* tetragonal strontium titanate, Na–Na defect pair (NaSr–NaSr), charge -1, spin 1/2, about C1 symmetry, nucleus: Na with 11 O at 2.60 to 2.97 Å, part of the defect, 6.19 Å from the atom with the most spin: DD-PBE0 on HSE06 geometries (remark: this charge is never the stable one; some of the distortion may be the host's own) ²³Na quadrupolar coupling constant CQ 0.43 MHz, Voronoi spin population of the atom 0.000 electrons
* α-quartz silica (P3₂21), Na–B defect pair (Naᵢ–B(Si)), charge -1, spin 1/2, about C1 symmetry, nucleus: Na with 6 O at 2.14 to 2.49 Å, part of the defect, 3.02 Å from the atom with the most spin: DD-PBE0 on HSE06 geometries (remark: this charge is never the stable one) ²³Na quadrupolar coupling constant CQ -5.43 MHz, Voronoi spin population of the atom 0.003 electrons
* MgO (Fm-3m), Na on Mg's site next to Na on Mg's site, charge 0, spin 1, about D2h symmetry, nucleus: Na with 6 O at 2.20 to 2.30 Å, part of the defect, 2.3 Å from the atom with the most spin, mean of 2 alike: DFT-HSE06 (remark: HSE06, which gave the structure, may spread the hole too far) ²³Na quadrupolar coupling constant CQ -3.74 MHz, quadrupole asymmetry parameter 0.78, Voronoi spin population of the atom 0.009 electrons, s-orbital spin population in the atom's PAW sphere -0.002 electrons, atomic p spin population ρp (PAW sphere) 0.002 electrons